r2SCAN gives the (100) facet of La2MnO4 in P42/ncm (remark: on (100), next to Mn and O, at a higher saddle than the lowest, with the bond at 0.97 Å) a transition-state energy for splitting H2 in r2SCAN of 0.42 eV.